Calculated properties

PBEsol predicts that Ta9Nb2 (C2/m) has a K_0 of 203 GPa. PBEsol predicts that Ru1 V11 (Immm, #71) has a K_0 of 212 GPa. PET-MAD-S 1.6 (machine-learned potential) gives ordered ZnTe₀.₆Se₀.₄ (C2, #5) a K_0 of 51 GPa. PBEsol predicts that Al2 Ba12 Zn1 (I4/m, #87) has a K_0 of 12 GPa. SevenNet-0 (machine-learned potential) gives Co3 Fe1 Ni2 (P3m1, #156) a K_0 of 123 GPa. PET-OMat-S (machine-learned potential) gives Co5 Ir1 Ni4 (P3m1, #156) a K_0 of 194 GPa. PBEsol gives Mn7 Nb6 (R-3m, #166) a K_0 of 244 GPa. SevenNet-l3i5 (machine-learned potential) gives Fe1 Mn2 Ni1 (I-4m2, #119) (remark: doubtful: it relaxed to a cell whose proportions differ from the given one's by over 8%) a K_0 of 178 GPa. PET-MAD-S 1.6 (machine-learned potential) predicts that Si4 Y3 (Cmcm, #63) has a K_0 of 70 GPa. PBEsol gives NiPdPt6Ge4 (Pm) (remark: doubtful: it relaxed to a cell whose proportions differ from the given one's by over 8%) a K_0 of 190 GPa. PBEsol predicts that Al2 Se1 Sn1 (I-42d, #122) has a K_0 of 51 GPa. MACE-MPA-0 (machine-learned potential) gives Rb3Na6Sb2AsO12 (I222) a K_0 of 36 GPa.